| crystal | space group | method | spectral width of the hyperbolic regime [eV] | avg. Im ε_inter for λ from 800 to 2500 nm |
|---|---|---|---|---|
| SrAu4Ge2 | C2/m, #12 | r2SCAN | 0.00 | 29 |
| SrRh3Ge2 | Imma, #74 | r2SCAN | 0.00 | 21 |
| Sc3Rh | Immm, #71 | r2SCAN | 0.00 | 28 |
| La2GaSi3 | Pmm2 | r2SCAN | 0.00 | 38 |
| Sc3Ni8Ge | R3m, #160 | r2SCAN | 0.00 | 44 |
| TiIrGa2 | Cmcm | r2SCAN | 0.00 | 35 |
| Sc3ZrGe2C2 | P3m1, #156 | r2SCAN | 0.26 | 17 |
| CaYAu5Ga2 | P4/mmm | r2SCAN | 0.00 | 41 |
| La5Cu2Au5 | C2/m, #12 | r2SCAN | 0.00 | 46 |
| Sr2Cu4ZnSi3 | P-4m2 | r2SCAN | 0.00 | 28 |
| YZr2In | P4/mmm, #123 | r2SCAN | 0.00 | 42 |
| Sr4Cu2Al3 | C2/m, #12 | r2SCAN | 0.00 | 32 |